wurtzite GaN (space group P63mc), Fe on Ga's site, charge 0, spin 5/2, about C3v symmetry, nucleus: Ga with 4 N at 1.95 to 1.96 Å, 5.18 Å from the atom with the most spin
functional: r2SCAN on HSE06 geometries
remark: the isotropic part lacks core polarization; in a test radical the isotropic part was over 25% off the all-electron value
isotropic ⁶⁹Ga hyperfine coupling a: -0.65 MHz
axial ⁶⁹Ga hyperfine coupling b (A∥ = a + 2b): 0.10 MHz